Calculations on BaSrPd2Te2 (space group Pc) with HSE06 hybrid DFT yield an energy of mixing from BaPdTe and SrPdTe in the I41md structure of 6.038 meV/atom.